DFT results

With DFT-PBE, we obtain for CdZnSSe (space group Pmm2, #25) (biaxially strained by +0.8% in the (001) plane) a lattice constant a of 4.107 Å, a lattice constant b of 4.157 Å, a lattice constant c of 5.826 Å, a density of 4.822 g/cm³, a mean distance to the nearest neighbour of 2.469 Å and a shortest distance from S to its first shell of neighbours of 2.407 Å.
Calculations on GeTi₃O₈ (space group R3m, #160) (biaxially strained by +1.2% in the (0001) plane) with GFN1-xTB (tight binding) (remark: doubtful) yield a hole mass (harmonic mean over directions) of 2.393 m_e.
With PET-OMat-S+D3(BJ) (machine-learned potential), we obtain for W3MoS8 (space group P-6m2) (+2.4% biaxial strain in the (0001) plane) an energy relative to the unstrained cell of 16.50 meV/atom and a mean in-plane stress, positive in tension of 6.087 GPa.
Calculations on KLaRu₂O₆ (space group Imm2, #44) with DFT-r2SCAN yield a magnetic moment of 0.4 μB/atom.